DFT results

r²SCAN run on monoclinic hafnium oxide [P21/c], (Lu_Hf + S_O) complex, charge +3, on the O site with 3 Hf at 2.04 to 2.14 Å finished: q_Bader(O) for one atom 1.4 Å from the defect center = -1.30 e, q_Bader(O) for one atom 2.1 Å from the defect center = -1.32 e, q_Bader(O) for one atom 2.2 Å from the defect center = -1.36 e, average net Bader charge of 2 hafnium atoms at a distance of 2.8 Å from the defect centre = 2.54 e, q_Bader(O) for one atom 2.8 Å from the defect center = -1.36 e, q_Bader(O) for one atom 2.9 Å from the defect center = -1.28 e